Computed values

- the reaction (CH3)2NNH2* → N(CH3)2* + NH2* on Mo(110) precovered with 10.7 NH per nm², 1.12 nm² cell: optB88-vdW//rev-vdW-DF2 (remark: the same calculation in rev-vdW-DF2 missed its lab check on clean surfaces' barriers; any barrier to entering the layer is left out; further bonds break past the saddle) transition-state energy relative to the gas-phase reactant -0.01 eV
- reaction TiCpCl3* → Ti(cyclo[CCHCHCHCH])Cl3* + H* on Al-terminated Al3Ti(110) precovered with 7.1 CH3 per nm², 1.4 nm² cell: r2SCAN+rVV10//rev-vdW-DF2 (remark: the same calculation in rev-vdW-DF2 missed its lab check on clean surfaces' barriers; the layer has a lower arrangement that the search missed; the search may have missed a lower arrangement of the layer; the layer is metastable) transition-state energy relative to the gas-phase reactant 1.63 eV
- HCHO* → CH₂* + O* on Cp-precovered Rh(111) (1.9 Cp/nm²), 1.57 nm² cell: rev-vdW-DF2 (remark: this method missed its lab check on clean surfaces' barriers; any barrier to entering the layer is left out) transition-state energy relative to the gas-phase reactant -0.03 eV
- hydrogen loss from adsorbed H₂O₂ (H₂O₂* → OOH* + H*) on the Ir(111) slab carrying 1.9 preadsorbed C5H4Me groups per nm², 1.61 nm² cell: r2SCAN+rVV10//rev-vdW-DF2 (remark: the same calculation in rev-vdW-DF2 missed its lab check on clean surfaces' barriers; any barrier to entering the layer is left out) transition-state energy relative to the gas-phase reactant -0.39 eV
- surface reaction HI(a) → H(a) + I(a) over Si-terminated NbSi₂(101̄2) precovered by I at 5.2 per nm², 1.53 nm² cell: rev-vdW-DF2 (remark: this method missed its lab check on clean surfaces' barriers; the surface itself rearranges; any barrier to entering the layer is left out; the saddle is mainly another motion than the bond's breaking) transition-state energy relative to the gas-phase reactant -0.38 eV
- reaction Ru(C2H5)Cp(CO)2* → Ru(cyclo[CCHCHCHCH])(C2H5)(CO)2* + H* on Ru(0001) precovered with 5.0 C2H5 per nm², 1.59 nm² cell: rev-vdW-DF2 (remark: this method missed its lab check on clean surfaces' barriers; the layer rearranges into a higher form than its reference, and a lower one may exist; the search may have missed a lower arrangement of the layer; any barrier to entering the layer is left out) transition-state energy relative to the gas-phase reactant -0.67 eV
- WCl₅* dissociation into WCl₄* and Cl* on the Si-terminated (112) surface of tetragonal WSi₂ with 7.2 preadsorbed H atoms per nm², 1.24 nm² cell: rev-vdW-DF2 (remark: this method missed its lab check on clean surfaces' barriers; the surface itself rearranges; the layer rearranges into a higher form than its reference, and a lower one may exist) transition-state energy relative to the gas-phase reactant -1.27 eV, transition-state destabilisation relative to the clean surface, both energies referenced to the gas (positive = less stable) 1.53 eV
- the reaction Ta(CH3)3Cl2* → Ta(CH2)(CH3)2Cl2* + H* on Si-terminated TaSi2(10-12) precovered with 6.5 I per nm², 1.53 nm² cell: rev-vdW-DF2 (remark: this method missed its lab check on clean surfaces' barriers; the surface itself rearranges; the layer rearranges into a higher form than its reference, and a lower one may exist; the search may have missed a lower arrangement of the layer) transition-state energy relative to the gas-phase reactant 1.80 eV